{"compound": "wurtzite ZnO", "system": "-1.5% biaxial strain parallel to (0001)", "method": "PW91", "total energy per atom referenced to zero strain [meV/atom]": 4.065, "mean biaxial stress (tension positive) [GPa]": -3.308}
{"compound": "O3-NaScO2", "method": "DFT-PBEsol", "remark": "doubtful; without LO-TO splitting", "highest Γ-point phonon frequency [cm-1]": 531}
{"compound": "Mo3Al", "space_group": "Immm, #71", "method": "WC", "near-Fermi-level density of states (DOS, window half-width ≈ 0.2 eV) [states/eV per atom]": 0.750, "average band velocity magnitude at E_F [10⁵ m/s]": 3.800}
{"compound": "fcc Cu", "method": "PBE+D3", "near-Fermi-level density of states (DOS, window half-width ≈ 0.4 eV) [states/eV per atom]": 0.319}
{"compound": "ordered Cd0.5Zn0.5S", "space_group": "P-4m2, #115", "system": "-1.2% biaxial strain parallel to (001)", "method": "RPBE", "calculated minimum direct band gap [eV]": 1.421}
{"compound": "In2PAs", "space_group": "I-42d", "method": "GFN1-xTB (tight binding)", "remark": "without LO-TO splitting", "highest Γ-point phonon frequency [cm-1]": 335}
{"compound": "HfTaN2", "space_group": "P-3m1, #164", "method": "DFT-PBEsol", "remark": "doubtful", "intrinsic resistivity at 300 K [μΩ·cm]": 22.6}
{"compound": "LiGaGe", "space_group": "F-43m, #216", "method": "vdW-DF-cx", "near-Fermi-level density of states (DOS, window half-width ≈ 0.2 eV) [states/eV per atom]": 0.028}